First-principles data

Task: estimate the DFT-HSE06 result for ZnSiAs₂ [Pna2₁].
Answer: E_form -0.28 eV per atom
Experiment gives ZnSiAs2 (I-42d) a formation enthalpy of -92.9 kJ/mol.

Task: estimate the rev-vdW-DF2 result for VSn2PtS8 [P2/m] (-3.6% uniaxial strain along [100]).
Answer: magnetization M 0.08 μ_B/atom

Q: What does DFT (LDA) give for RuCoNiAl₃ [P-3m1] (P-3m1 order with 0% unlike pairs)?
A: The N(E) within ~0.4 eV of EF is 0.458 states/eV per atom.

Q: What does DD-RSH-CAM give for Ba₂AuS₂Br [R-3m]?
A: The theoretical E_gap is 4.48 eV.

Task: estimate the OFR2 result for FeNi2Se4 [C2/m] (spins parallel).
Answer: N(E) within ~0.4 eV of EF 0.716 states/eV per atom, spin polarisation of the electronic states near the Fermi level -15.25 % and highest spin moment of any atom 0.800 μB

Q: What does SevenNet-l3i5+D3(BJ) (machine-learned potential) give for MgCdBe2Te4 [P3m1]?
A: The E_form is -0.36 eV per atom.

Q: What does DFT-PBEsol give for La₃AuN₃ [P4/mmm]?
A: The elastic stiffness c33 is 307.1 GPa, the elastic stiffness c44 is 54.85 GPa, the Poisson's ratio from the Hill-averaged bulk and shear moduli is 0.280, the polycrystalline longitudinal sound velocity is 5.023 km s⁻¹, the shear sound speed (polycrystalline) is 2.778 km s⁻¹ and the Debye temperature from elastic wave velocities is 352.1 K.

Task: estimate the r2SCAN+D3(BJ) result for Zr₂Pt₂S₆TeSe [P1].
Answer: hole effective mass (harmonic mean over directions) 0.597 mₑ

Task: estimate the AM05 result for InAl₂As₃ [Cc].
Answer: E_form -0.33 eV per atom

Task: estimate the DFT-PBEsol result for Pt₂Cu₂Zn [R-3m].
Answer: lowest Γ-point phonon frequency excluding acoustic modes (imaginary reported as negative) 47.31 cm⁻¹

Q: What does PBEsol+DMFT give for VAg3 [I4/mmm] (remark: not the ground state)?
A: The maximum PM-phase persistent d-shell moment is 3.498 μB and the largest instantaneous d-shell magnetic moment is 3.632 μB.

Task: estimate the DFT-HSE06 result for SrVAsO₆ [P312].
Answer: ρ 4.514 g/cm³, average nearest-neighbor distance 1.910 Å, lattice parameter a 4.940 Å, lattice constant c 5.386 Å and mean distance between the strontium site and the 6 closest atoms 2.540 Å

Task: estimate the DFT-r2SCAN result for Ga3NAs2 [I-4m2] (-0.8% biaxial strain in the (001) plane).
Answer: volume per atom 18.3 A^3/atom

Task: estimate the PET-OMat-S (machine-learned potential) result for MoTa₃Co₇Cu [P3m1].
Answer: bulk elastic modulus 210 GPa

Q: What does PET-OMat-S (machine-learned potential) give for BaCaPb₄ [Pnma] (+4.5% biaxial strain in the (010) plane)?
A: The volume per atom is 36.7 A^3/atom.

Q: What does optPBE-vdW give for La₂W₂C₃ [C2/m]?
A: The theoretical E_gap is 0.00 eV.